Computed values

## bare anatase TiO2(101), surface Ti atom (bonded to 5 O, and to I of the adsorbate; 0.8 Å below the adsorbate-free surface's top heavy atom; one of 2 alike) beside intact adsorbed SiH2I2, coverage 0.86 per nm²
r²SCAN+rVV10 results
remark: at best metastable, as a reacted form is lower
distance from Ti to its nearest bonded O neighbour: 1.79 angstrom
maximum Ti–O bond length: 2.03 angstrom
r(Ti_surf–I_ads): 3.28 angstrom